Computed values

[PBEsol] LaIrSi-type BaPtAs, (001) face, 13.4 Å film: mean nearest-neighbor separation = 2.690 Å, film thickness (nucleus to nucleus) = 12.60 Å, shortest interatomic distance = 2.385 Å
[PBEsol] FeAs2 (Pnnm), (100) face, 15.8 Å film (remark: doubtful): mean nearest-neighbor separation = 2.305 Å, film thickness (nucleus to nucleus) = 15.07 Å, shortest interatomic distance = 2.245 Å
[PBEsol] Ca2GaSb (Amm2), (010) face, 4.6 Å film: mean nearest-neighbor separation = 2.859 Å, film thickness (nucleus to nucleus) = 2.643 Å, shortest interatomic distance = 2.713 Å
[PBEsol] TaNbN (P4/nmm), (100) face, 4.7 Å film: mean nearest-neighbor separation = 2.063 Å, film thickness (nucleus to nucleus) = 3.175 Å, shortest interatomic distance = 1.991 Å